Simulation summary

vertical molybdenum sulfide selenide/MoSeTe heterostructure of monolayers by r²SCAN+rVV10 with HSE06 band edges (remark: this method failed a lab check: barrier for holes) -> barrier height for holes going from MoSeTe to MoSeS 1.20 eV
vertical bismuth oxybromide/GeBi2Te4 heterostructure of monolayers by r²SCAN+rVV10 with HSE06 band edges (remark: this method failed a lab check: barrier for holes) -> barrier height for holes going from GeBi2Te4 to BiOBr 2.58 eV
vertical indium oxybromide/gallium selenide heterostructure of monolayers by r²SCAN+rVV10 with HSE06 band edges (remark: this method failed a lab check: barrier for holes) -> barrier height for holes going from GaSe to InOBr 1.61 eV
vertical antimonene/hafnium diselenide heterostructure of monolayers by r²SCAN+rVV10 with HSE06 band edges (remark: this method failed a lab check: barrier for holes) -> barrier height for holes going from HfSe2 to antimonene -0.882 eV